Simulation summary

According to r2SCAN, monoclinic ScMg2Pd2Zn2 (C2/m, no. 12) has a colour CIELAB (L*) of 85, a colour CIELAB (a*) of 1, a colour CIELAB (b*) of 8 and a colour CIELAB (C*) of 8.

At the r2SCAN level, tetragonal Ag12Au3In (P4/mmm, no. 123) shows a colour CIELAB (L*) of 96, a colour CIELAB (a*) of -2, a colour CIELAB (b*) of 7 and a colour CIELAB (C*) of 7.

At the r2SCAN level, tetragonal Sc2RhGa8 (P4/mmm, no. 123) shows a colour CIELAB (L*) of 83, a colour CIELAB (a*) of 0.00, a colour CIELAB (b*) of 0.00 and a colour CIELAB (C*) of 0.00.

According to r2SCAN, orthorhombic Ca4InSn3 (Pmm2, no. 25) has a colour CIELAB (L*) of 74, a colour CIELAB (a*) of -5, a colour CIELAB (b*) of -1 and a colour CIELAB (C*) of 5.

According to r2SCAN, hexagonal ScTc2Be9 (P63/mmc, no. 194) has a colour CIELAB (L*) of 80, a colour CIELAB (a*) of -1, a colour CIELAB (b*) of 1 and a colour CIELAB (C*) of 1.

According to r2SCAN, orthorhombic Zr3SnO (Cmcm, no. 63) has a colour CIELAB (L*) of 77, a colour CIELAB (a*) of -1, a colour CIELAB (b*) of 4 and a colour CIELAB (C*) of 4.

According to r2SCAN, tetragonal V4WIr5 (P4/mmm, no. 123) has a colour CIELAB (L*) of 82, a colour CIELAB (a*) of -1, a colour CIELAB (b*) of -3 and a colour CIELAB (C*) of 3.

At the r2SCAN level, Cu4Au3Al4 (I4/mmm) shows a colour CIELAB (L*) of 83, a colour CIELAB (a*) of 3, a colour CIELAB (b*) of 3 and a colour CIELAB (C*) of 4.